Simulation summary

## HfWRu (I4/mmm, No. 139)
r2SCAN results
formation energy: -0.39 eV per atom

## Cr$_3$Co$_2$SiC (Fd$\bar{3}$m, No. 227)
r2SCAN results
remark: the magnetic order is undecided
net magnetic moment: 0.84 μB per atom

## LuOsPd (P3)
r2SCAN results
formation energy: -0.47 eV per atom

## Sc$_2$GaTiO$_6$ (R$\bar{3}$, No. 148)
HSE06 results
volume: 12.7 Å³ per atom

## Cu3Sn2 (P-6m2)
r2SCAN results
formation energy: 0.13 eV per atom

## Co$_3$Si (Fm$\bar{3}$m, No. 225)
r2SCAN results
shear modulus: 103 GPa
Young's modulus: 267 GPa

## NaSc3Ti5V6N15 (C2)
r2SCAN results
density: 5.20 g/cm³
energy above competing phases: 54 meV/atom
cohesive energy: 6.16 eV/atom
states at Fermi level: 0.25 per eV per atom

## BaMn$_4$N$_3$ (P4/mmm, No. 123)
r2SCAN results
net magnetic moment: 0.00 μB per atom

## Co$_3$C$_2$ (P$\bar{3}$m1, No. 164)
r2SCAN results
density: 6.42 g/cm³
energy above competing phases: 40 meV/atom
cohesive energy: 5.84 eV/atom
states at Fermi level: 0.38 per eV per atom

## Be$_5$C$_2$H$_2$ (P6$_3$mc, No. 186)
r2SCAN results
volume: 7.7 Å³ per atom

## WO$_2$I$_2$ (I4/m, No. 87), (110) facet
r2SCAN+D4 results
ionization potential: 5.80 eV

## SrCuS$_2$O$_6$ (P$\bar{1}$, No. 2)
r2SCAN results
remark: the magnetic order is undecided
net magnetic moment: 0.08 μB per atom

## AgGaSn2Bi4 (I-42m)
r2SCAN+rVV10 results
density: 7.34 g/cm³
energy above competing phases: 137 meV/atom
cohesive energy: 2.78 eV/atom
states at Fermi level: 0.13 per eV per atom

## SrPb$_3$OSe$_3$ (P4/mmm, No. 123)
r2SCAN+rVV10 results
formation energy: -1.01 eV per atom

## CoMnN (P4/mmm, No. 123)
r2SCAN results
shear modulus: 101 GPa
Young's modulus: 251 GPa

## MnNiGe (F$\bar{4}$3m, No. 216)
r2SCAN results
formation energy: -0.25 eV per atom